DFT results

Task: estimate the PBE+D3(BJ) result for In6Ga2Te3Se5 (Pm) (+2% biaxial strain in the (001) plane, other dimensions held).
Answer: total energy per atom referenced to zero strain 5.388 meV/atom and direction-averaged in-plane stress σ$_{ip}$ (positive for tension) 1.431 GPa

Task: estimate the DFT-PBEsol result for BaSr$_{2}$Ru$_{3}$O$_{9}$ (P4/mmm).
Answer: volume 12.2 Å³ per atom